Calculated properties

2H-aluminum nitride, defect pair of N-site S and Al-site Zr, charge 0, spin 1, about C3v symmetry, nucleus: Al with 4 N at 1.89 to 1.92 Å, 4.38 Å from the atom with the most spin by DFT-HSE06 => ²⁷Al quadrupolar coupling constant 3.37 MHz, EFG asymmetry parameter η 0.00, N↑ − N↓ in the atom's Voronoi cell 0.010 electrons, N_s↑ − N_s↓ in the atom's PAW sphere -0.001 electrons, d-projected spin magnetization within the atom's PAW sphere 0.002 electrons
corundum (aluminium oxide), defect pair of O-site C and Al-site Ge, charge 0, spin 1/2, about C1 symmetry, nucleus: Al with 5 O at 1.85 to 2.03 Å and 1 C at 2.00 Å, 2.0 Å from the atom with the most spin by PBEsol on HSE06 geometries => ²⁷Al quadrupolar coupling constant -10.5 MHz, N↑ − N↓ in the atom's Voronoi cell 0.021 electrons